{"formula": "K4Er3ScO8", "sg": "R-3m", "case": "erbium antisite on the potassium site (ErK), site 3a at 0 0 0, in the growth that favours it most", "xc": "r²SCAN with HSE06 band edges", "remark": "further charges may be stable", "formation energy with Fermi level in mid gap [eV]": 0.21}
{"formula": "C20H28N4NiO14", "sg": "P-1", "case": "(1-10) surface, ending in H over H2N (out of CH4ON), 2 C (out of C4H), C2H (out of C4H), CH2O (out of CH4ON), HO and N, from the bulk band edges", "xc": "r²SCAN+rVV10", "electron affinity [eV]": 2.03}
{"formula": "4H-SiC", "sg": "P63mc", "case": "C on Si's site next to interstitial N", "xc": "r²SCAN", "remark": "C_Si–N_i(0) can rearrange into a lower defect; C_Si–N_i(-1) can rearrange into a lower defect; C_Si–N_i can rearrange into a lower defect", "transition level above valence band (0/-1) [eV]": 1.78}
{"formula": "Zr3PdPt2In2Ga", "sg": "Amm2", "case": "(010) slab, top layer a half layer of ZrPdGa, then In", "xc": "r²SCAN", "outer atoms move out from slab middle (Zr) [Å]": -0.34, "outer atoms move out from slab middle (Ga) [Å]": 0.20, "outer atoms move out from slab middle (Pd) [Å]": -0.13}
{"formula": "Cs2GeCl6", "sg": "Fm-3m", "case": "chlorine self-interstitial (Cl_i), in the growth that favours it most", "xc": "r²SCAN+rVV10 with HSE06 band edges", "formation energy with Fermi level in mid gap [eV]": 2.19}
{"formula": "Sr3Cu2Sc2O5S2", "sg": "I4/mmm", "case": "(103) slab, top layer a half layer of Sr, then S", "xc": "r²SCAN", "surface energy [J/m²]": 0.86}
{"formula": "ZnTa2O6", "sg": "P4_2/mnm", "case": "tantalum vacancy (VTa), in the growth that favours it most", "xc": "r²SCAN with HSE06 band edges", "formation energy with Fermi level at valence band top (charge -5) [eV]": 15.02}
{"formula": "Ba6SnNb4O18", "sg": "R-3m", "case": "N on O's site, site 18h at 0.16 0.84 0.69", "xc": "r²SCAN with HSE06 band edges", "remark": "further charges may be stable", "emission width at 300 K (electron capture at charge 0) [eV]": 0.70}
{"formula": "PbTeO3", "sg": "P41", "case": "Pb on Te's site", "xc": "r²SCAN with HSE06 band edges", "remark": "further charges may be stable", "transition level above valence band (+2/0) [eV]": 0.64, "transition level below conduction band (+2/0) [eV]": 3.19, "transition level above valence band (0/-2) [eV]": 1.46, "transition level below conduction band (0/-2) [eV]": 2.37}
{"formula": "Ru2O5", "sg": "C2/c", "case": "(100) surface, ending in half a plane of O over O and Ru", "xc": "r²SCAN", "surface energy [J/m²]": 1.10}
{"formula": "LuxY1−xVO3 (x = 0.875)", "sg": "Pnma", "case": "random alloy", "xc": "r²SCAN+U", "mixing energy [meV/atom]": 0.6, "interaction parameter [eV per shared site]": 0.028, "net spin moment [μB/atom]": 0.40, "density [g/cm³]": 7.95, "volume above Vegard's law [%]": 0.0}
{"formula": "Mn3B4", "sg": "Immm", "case": "(011) slab, top layer a half layer of Mn, then Mn and B", "xc": "r²SCAN", "surface energy [J/m²]": 2.84}
{"formula": "Ag2ZnP2O7", "sg": "P4_2/mnm", "case": "(100) slab, top layer AgO2, then AgP2O2, from the bulk band edges", "xc": "HSE", "electron affinity [eV]": 4.04}
{"formula": "2H-WTe2", "sg": "P63/mmc", "case": "Te and W on each other's sites, charge: 0", "xc": "r²SCAN+rVV10", "energy to exchange two nearby atoms [eV]": 6.13}
{"formula": "C6H4CsNO3", "sg": "P21/c", "case": "H vacancy, site 4e at 0.43 0.12 0.7", "xc": "HSE", "transition level above valence band (+1/0) [eV]": 1.28, "transition level below conduction band (+1/0) [eV]": 2.50, "transition level above valence band (0/-1) [eV]": 2.93, "transition level below conduction band (0/-1) [eV]": 0.85}
{"formula": "NdNbO4", "sg": "C2/c", "case": "(010) surface, ending in 2 O over Nd, from the bulk band edges", "xc": "r²SCAN", "remark": "4f levels left out", "ionization potential [eV]": 7.31}
{"formula": "Zn2VO(PO4)2", "sg": "I4cm", "case": "(310) slab, top layer O, then O, O and ZnOP, from the bulk band edges", "xc": "r²SCAN+U", "electron affinity [eV]": 4.52}
{"formula": "EuMgPb", "sg": "Pnma", "case": "(001) slab, top layer Eu, then Pb", "xc": "r²SCAN", "outer atoms move out from slab middle (Eu) [Å]": -0.10}
{"formula": "Cd2SeS", "sg": "P-4m2", "case": "Fe on Cd's site, in the growth that favours it most", "xc": "r²SCAN+rVV10 with HSE06 band edges", "formation energy with Fermi level in mid gap [eV]": 0.34}
{"formula": "InTi4N3", "sg": "P6_3/mmc", "case": "(10-11) slab, top layer In, then Ti, Ti, N, TiN, In, N, Ti, Ti, Ti (out of TiN), Ti, N, N, N and TiN", "xc": "r²SCAN", "work function [eV]": 3.47}
{"formula": "Be2Ge2As3P", "sg": "C2", "case": "arsenic vacancy (VAs), site 2a at 0 0.77 0, in the growth that favours it most", "xc": "r²SCAN with HSE06 band edges", "formation energy with Fermi level in mid gap [eV]": 2.08}
{"formula": "C6H3Li2N3O7", "sg": "P2_1", "case": "(10-1) slab, top layer H (out of LiH), then H (out of NH), CO (out of LiCO2N), CH, a half layer of O, LiON (out of LiCO2N), C, O, N (out of NH), CON, Li (out of LiH) and O, from the bulk band edges", "xc": "HSE", "electron affinity [eV]": 3.32}
{"formula": "KLaS2", "sg": "R-3m", "case": "F on S's site", "xc": "HSE", "transition level above valence band (+1/0) [eV]": 3.42, "transition level below conduction band (+1/0) [eV]": 0.07}
{"formula": "SrCuSF", "sg": "P4/nmm", "case": "Cu vacancy", "xc": "r²SCAN with HSE06 band edges", "transition level above valence band (0/-1) [eV]": 0.14, "transition level below conduction band (0/-1) [eV]": 2.73}